Simulation summary

Within PBEsol, a Ge2Sc2Se2Te3(0 1 0) slab (Cm, #8) (8.5 Å film) is found to have an electron affinity (EA) of 3.9 eV. The (110) surface of NaLaO2 (I41/amd) (6.8 Å film) was studied in PBE, where its VBM depth below vacuum equals 3.7 eV. a GeO4Ti(0 0 1) slab (P2_1/c, #14) (9.8 Å film) was studied in PBEsol, where its specific surface energy equals 1.2 J/m². Within PBE, Ag2AuLi (Fmmm, #69) is found to have an atomic volume of 17 Å3/atom. In substituting for Sb in GaGe2SbTe5 (P3m1) (1 in 4) was studied in rVV10, where its lattice parameter along the a axis equals 4.268 Å, its lattice parameter c equals 17.03 Å, its mean dopant-site bond length (CN = 6) equals 3.099 Å and its change in average atomic volume equals -0.318 %. Within PET-OMat-S+D3(BJ) (machine-learned potential), BiSbSeTe2 (R3m) is found to have an atomic volume of 31 Å3/atom. Within RPBE, a neutral germanium vacancy (next to 3 S and 3 Se) in Ge3SSe3Sn (R3m, #160) (32-atom cell, from the pure elements) (remark: doubtful: it includes the strain energy of another functional's geometry) is found to have a formation energy E_f of 0.2 eV. Ag3TeS3Cl (R3m) was studied in PBE, where its crystal density equals 4.691 g/cm^3, its mean nearest-neighbour (NN) spacing equals 2.494 Å, its lattice parameter along the a axis equals 7.888 Å, its lattice parameter c equals 11.48 Å and its mean bond length at the Ag site for 4-fold coordination equals 2.590 Å.